{"compound": "scission of surface-bound CCHCO into surface-bound CHC and CO on Ru(0001)", "method": "optB88-vdW//rev-vdW-DF2", "remark": "the same calculation in rev-vdW-DF2 missed its lab check", "activation barrier relative to the adsorbed reactant [eV]": 0.91}